Calculated properties

Q: What does r²SCAN give for CuPtRh₂ (I4̄m2)?
A: The shortest Rh–Cu bond length is 2.68 Å, the shortest Rh–Pt bond length is 2.68 Å and the shortest Rh–Rh distance is 2.68 Å.

Task: estimate the r²SCAN result for K3CuGe4 (Pmmn).
Answer: shortest Cu–Ge bond length 2.45 Å and shortest K–Cu bond length 3.27 Å